Simulation summary

According to optB88-vdW//rev-vdW-DF2, the elementary step CH<sub>2</sub>CCHC* + * → CHCCHC* + H* on Ir(111) (remark: the same calculation in rev-vdW-DF2 missed its lab check) has an activation barrier from the adsorbed reactant of 1.10 eV.

At the RPBE//rev-vdW-DF2 level, the reaction Ru(CH3C(CH)CHC(CH2)CH3)(dmpd)* → Ru(dmpd)* + CH3C(CH)CHC(CH2)CH3* on Ru(10-15) (dmpd: 2,4-dimethylpentadienyl) (remark: the barrier may be far too high, as the path may not begin at the reactant's lowest pose) shows an activation barrier from the adsorbed reactant of 0.80 eV.